the reaction SiH3N(CH3)2* → SiH2N(CH3)2* + H* on Si/Ti-terminated Ti5Si3(0001) / rev-vdW-DF2 (remark: this method missed its lab check; the program warned about an electronic state; it probably has a faster way to split) / activation energy from the adsorbed reactant 0.34 eV / transition-state energy relative to the gas-phase reactant -2.71 eV
Mo(PF3)6* dissociation into Mo(PF3)5* and PF3* on H-precovered Mo(110) (4.6 H/nm²), cell cross-section 1.75 nm^2 / optB88-vdW//rev-vdW-DF2 (remark: the same calculation in rev-vdW-DF2 missed its lab check on clean surfaces' barriers; a ligand is bound by another atom than usual; only an estimate, as no saddle converged) / activation energy from the adsorbed reactant 0.22 eV
reaction SiH3Cl* → SiH3* + Cl* on Si-terminated TaSi2(10-12) precovered with 3.9 N(CH3)2 per nm², cell cross-section 1.53 nm^2 / rev-vdW-DF2 (remark: this method missed its lab check on clean surfaces' barriers; a pose with a barely broken bond is lower; an adsorbed state may be short-lived; the layer rearranges into a higher form than its reference, and a lower one may exist) / activation energy from the adsorbed reactant 0.96 eV
loss of one N(CH3)2 ligand from Al(N(CH3)2)2F* to form Al(N(CH3)2)F* and N(CH3)2* on aluminum-terminated Ni2Al3(10-11) / RPBE//rev-vdW-DF2 / activation energy from the adsorbed reactant 0.85 eV / transition-state energy relative to the gas-phase reactant -1.08 eV
elementary step O2* → 2O* on Rh(111) in the presence of 3.0 PF3* per nm², cell cross-section 1.01 nm^2 / r2SCAN+rVV10//rev-vdW-DF2 (remark: the same calculation in rev-vdW-DF2 missed its lab check on clean surfaces' barriers; the slab's lower magnetic state isn't used) / activation energy from the adsorbed reactant 0.16 eV / E_a of the reverse step, with the products adsorbed apart as the reference 2.96 eV / TS energy shift, covered minus clean surface, gas-referenced 0.00 eV
CH2CH* dissociation into CH2* + CH* on ScSi(010) with a mixed Sc/Si termination (c < a < b) / r2SCAN+rVV10//rev-vdW-DF2 (remark: the same calculation in rev-vdW-DF2 missed its lab check) / activation energy from the adsorbed reactant 1.69 eV
reaction Ru(cymene)(chd)* → Ru(cyclo[C(CH(CH2)(CH3))CHCHC(CH3)CHCH])(chd)* + H* on Ru(10-15), chd: 1,3-cyclohexadiene, cymene: p-cymene / rev-vdW-DF2 (remark: this method missed its lab check; an adsorbate's ring lies on the surface, and has nearly left its metal) / activation energy from the adsorbed reactant 0.70 eV
Al(C2H5)I* → AlI* + C2H5* on the Al/Cu-terminated θ-CuAl2(101) surface / r2SCAN+rVV10//rev-vdW-DF2 (remark: the same calculation in rev-vdW-DF2 missed its lab check) / activation energy from the adsorbed reactant 0.80 eV
SiBrCH3(ads) → SiCH3(ads) + Br(ads) on HfSi(210) (Si termination, b < c < a setting) / r2SCAN+rVV10//rev-vdW-DF2 (remark: the same calculation in rev-vdW-DF2 missed its lab check; only an estimate, as no saddle converged; the top lies below the separated reactants or products) / activation energy from the adsorbed reactant 0.09 eV
reaction Ni(tmeda)(C2H5)Cl* → Ni(tmeda)(C2H4)Cl* + H* on Ni(111), tmeda: tetramethylethylenediamine / rev-vdW-DF2 (remark: this method missed its lab check) / activation energy from the adsorbed reactant 0.57 eV
splitting of Rh(CH2CHCH2)(CO)2* into Rh(CH2CCH2)(CO)2* and H* on Si-terminated RhSi(011) in the MnP structure type, indexed with b < a < c, precovered by 12.6 Si per square nanometre, cell cross-section 1.58 nm^2 / r2SCAN+rVV10//rev-vdW-DF2 (remark: the same calculation in rev-vdW-DF2 missed its lab check on clean surfaces' barriers; an adsorbed state may be short-lived; the barrier may be too high, as the path starts above the reactants' lowest state; the search may have missed a lower arrangement of the layer) / activation energy from the adsorbed reactant 2.02 eV
reaction IrCp(CO)2* → IrCp(CO)* + CO* on Ir(211) precovered with 7.7 CO per nm², cell cross-section 1.82 nm^2 / optB88-vdW//rev-vdW-DF2 (remark: the same calculation in rev-vdW-DF2 missed its lab check on clean surfaces' barriers; an adsorbate's ring lies on the surface, and has nearly left its metal; an adsorbed state may be short-lived) / activation energy from the adsorbed reactant 0.07 eV